DFT results

We ran r²SCAN on the (11-20) surface of Ga1 In1 O4 Zn1 in No. 160 (8.2 Å slab) and found that its electron affinity is 4.33 eV.